{"compound": "bare (0001)-oriented cobalt surface", "system": "surface Co atom (bonded to 9 Co, and to C and O of the adsorbate; level with the adsorbate-free surface's top heavy atom) beside intact adsorbed CF3COOH, coverage 1.19 per nm²", "method": "RPBE ΔSCF on r2SCAN+rVV10 geometries", "remark": "its lab check passed, but had no case like this; its calibration, in a metal, may not carry over; about the mean of a spin-split line", "binding energy of the Co 2p3/2 photoemission line (zero at the Fermi level, calibrated using one measured line) [eV]": 778.30}